Simulation summary

Q: What does r²SCAN give for La2Cu2SbP (space group P-6m2)?
A: The ΔHf is -0.96 eV atom⁻¹.

Q: What does rVV10 give for Te4AsP3Cl4 (space group P3m1) (remark: doubtful: it relaxed to a cell whose proportions differ from the given one's by over 8%)?
A: The ΔHf is -0.31 eV atom⁻¹.

Q: What does PET-OMat-S+D3(BJ) (machine-learned potential) give for KZn4P3 (space group R-3m)?
A: The ΔHf is -0.29 eV atom⁻¹.

Task: estimate the AM05 result for CrNi5 (space group P4/mmm) (remark: doubtful: it includes the strain energy of another functional's geometry).
Answer: ΔHf 0.01 eV atom⁻¹

Q: What does r2SCAN+rVV10 give for NbGa (space group Cmcm)?
A: The ΔHf is -0.43 eV atom⁻¹.

Q: What does LDA give for GaAl5 (space group P-3m1)?
A: The ΔHf is 0.01 eV atom⁻¹.

Q: What does optB86b-vdW give for ordered PbSe0.5S0.5 (space group C2/m) (remark: doubtful: it includes the strain energy of another functional's geometry)?
A: The ΔHf is -0.62 eV atom⁻¹.

Q: What does r2SCAN+D4 give for La2S2BrI (space group Pmm2)?
A: The ΔHf is -2.42 eV atom⁻¹.

Task: estimate the HSE06 result for AgMnInS3 (space group P1).
Answer: ΔHf -0.76 eV atom⁻¹

Q: What does PBEsol give for Ba6TiO8 (space group Fm-3m)?
A: The ΔHf is -2.76 eV atom⁻¹.

Q: What does r2SCAN+D3(BJ)-ATM give for Ba2SrWO6 (space group C2/m) (remark: doubtful: it includes the strain energy of another functional's geometry)?
A: The ΔHf is -3.04 eV atom⁻¹.

Task: estimate the MACE-MPA-0 (machine-learned potential) result for W2Mn3CoGa2 (space group I4mm).
Answer: ΔHf -0.09 eV atom⁻¹

Task: estimate the PBEsol result for Ba2InSi3 (space group Cm).
Answer: ΔHf -0.36 eV atom⁻¹

Q: What does MACE-MPA-0 (machine-learned potential) give for Ta2Ti4C3N3 (space group P3m1)?
A: The ΔHf is -1.12 eV atom⁻¹.

Q: What does MACE-MPA-0 (machine-learned potential) give for Ta2VNi (space group P4/mmm)?
A: The ΔHf is -0.11 eV atom⁻¹.

Task: estimate the OFR2 result for SrPdSi3 (space group I4mm).
Answer: ΔHf -0.54 eV atom⁻¹

Q: What does LDA give for GaGe2P (space group I-42d) (remark: doubtful: it includes the strain energy of another functional's geometry)?
A: The ΔHf is -0.04 eV atom⁻¹.

Q: What does r²SCAN give for Cd3Zn3S2Se4 (space group Cm)?
A: The ΔHf is -0.82 eV atom⁻¹.

Q: What does rVV10 give for Cd5S4Te (space group R3m) (remark: doubtful: it includes the strain energy of another functional's geometry)?
A: The ΔHf is -0.62 eV atom⁻¹.

Task: estimate the r2SCAN+rVV10 result for HfMo2Se5Te (space group Cm).
Answer: ΔHf -0.81 eV atom⁻¹

Q: What does HSE06 give for KCdCl2Br (space group P4/mmm)?
A: The ΔHf is -1.49 eV atom⁻¹.

Q: What does PET-OMAD-S (machine-learned potential) give for Zr3In (space group P63/mmc)?
A: The ΔHf is -0.27 eV atom⁻¹.

Q: What does MACE-MPA-0 (machine-learned potential) give for Sn2C3 (space group I-4m2)?
A: The ΔHf is 1.12 eV atom⁻¹.

Task: estimate the PBEsol result for TaW5 (space group Cmmm).
Answer: ΔHf -0.07 eV atom⁻¹

Task: estimate the PBEsol result for Sr2CaSe3 (space group P-3m1).
Answer: ΔHf -2.06 eV atom⁻¹

Task: estimate the SCAN result for Mo3TiC2Sn2 (space group P3m1) (remark: doubtful: it includes the strain energy of another functional's geometry).
Answer: ΔHf -0.21 eV atom⁻¹

Task: estimate the LAK result for BaRhSiO6 (space group P312) (remark: doubtful: it includes the strain energy of another functional's geometry).
Answer: ΔHf -2.00 eV atom⁻¹

Task: estimate the HSE06 result for TaVSn2 (space group Imm2).
Answer: ΔHf -0.06 eV atom⁻¹

Q: What does r2SCAN+SOC give for SrCa2Ag (space group P4mm)?
A: The ΔHf is -0.12 eV atom⁻¹.

Q: What does MS2 give for NbVB4 (space group Pmmm) (1 + 1 superlattice)?
A: The ΔHf is -0.68 eV atom⁻¹.

Q: What does PBEsol give for silver gallium selenide (AgGaSe2) (space group P-4m2)?
A: The ΔHf is -0.38 eV atom⁻¹.
Experiment gives AgGaSe2 (I-42d) a formation enthalpy of -239.4 kJ/mol (298 K, EMF).

Task: estimate the rVV10 result for Pb2ZnO2BrCl (space group Cm).
Answer: ΔHf -1.40 eV atom⁻¹